First-principles data

tetragonal In5Sn3 (P4/mmm) by HSE (remark: doubtful: it relaxed to a cell whose proportions differ from the given one's by over 8%) → wavenumber of the lowest-lying optical phonon at the Brillouin zone centre (negative if imaginary) 19.12 1/cm